Formula, Symmetry, Functional, Remark, Magnetic moment [μB/atom]
rhombohedral Mn5 Ni8 Sn3, R3̄m, r²SCAN, -, 1.43
tetragonal Pb4 Se5 Tl1, I4/mmm, r²SCAN, -, 0.00
InSb2S3, P-3m1, r2SCAN+rVV10, -, 0.00
Sc2ZrO5, Cmc21, r²SCAN, -, 0.00
tetragonal As4 Cu8 K1, I4/m, r²SCAN, -, 0.00
orthorhombic Ta6 Ti1 W5, Amm2, r²SCAN, -, 0.00
orthorhombic Ge1 O4 Zr1, Cmmm, r²SCAN, -, 0.00
trigonal Fe1 Mo2 O8 Rb1, P3̄m1, r2SCAN+U, the magnetic order is undecided, 0.00
tetragonal Co2 Ga4 Mn1, P4/mmm, r²SCAN, the magnetic order is undecided, 0.00
tetragonal Ca5 O1 Sn3, I4/mcm, HSE06, -, 0.00
half-Heusler MgNiSb, F-43m, r²SCAN, -, 0.00
Au3AsSe4, Pmn21, r2SCAN+rVV10, -, 0.00